Simulation summary

crystal	symmetry	system	method	remark	result
Y3AuAl3Si2	No. 189	-	r2SCAN	-	unit-cell parameter a 6.950 Å; lattice parameter c 4.250 Å; theoretical density 5.611 g/cm³; average nearest-neighbor distance 2.766 Å; shortest interatomic distance 2.695 Å
CaZnOS (calcium zinc oxysulfide)	No. 186	(11-20) surface, 5.6 Å film	r²SCAN+D3(BJ)-ATM	doubtful: it includes the strain energy of another functional's geometry	surface formation energy 1.0 J/m²
In3GaAl2Sb6	P2	neutral In vacancy (site 2 of 2), 24-atom cell	r2SCAN	-	mean radial shift ⟨Δr⟩ of the defect's first neighbours (negative if inward) -0.259 Å; maximum host-atom displacement 0.377 Å
TaNb2Fe8Al	No. 156	neutral missing Nb atom (next to 3 Al, 12 Fe and 1 Ta), 36-atom cell, from the pure elements	PET-OMat-S (machine-learned potential)	-	defect formation energy 3.2 eV
ScBiRu2O6	No. 146	Hf replacing Sc, 1 in 4	r2SCAN	doubtful	substitution energy E_sub 0.1 eV
(110)-oriented Y2PtIn surface	No. 123	7.5 Å film	rMS-RPBEl	-	WF 3.3 eV
Zr3Ti2Ir3	No. 193	Fe replacing Ir, 8.33% Fe	r²SCAN-L	-	DOS near EF (about ±0.4 eV) 1.002 states/eV per atom
La2Ni2SbP	No. 187	-	PBEsol+DMFT	-	largest long-lived d-shell local moment in the paramagnetic state 0.051 μB; largest equal-time local magnetic moment of any d shell 0.999 μB
CuC4N2H4Cl2	-	isolated sheet	TASK	-	ionization potential 5.8 eV
Cu3Au-type CrPt3	-	Ge replacing Pt, 4.17% Ge	PBEsol+DMFT	-	largest long-lived d-shell local moment in the paramagnetic state 3.490 μB; largest equal-time local magnetic moment of any d shell 3.739 μB
SrS2O6	R3	-	PBEsol	doubtful: it includes the strain energy of another functional's geometry	E_form -1.7 eV per atom
ZrIr5P	P4/mmm	-	SG4	-	DOS near EF (about ±0.4 eV) 0.607 states/eV per atom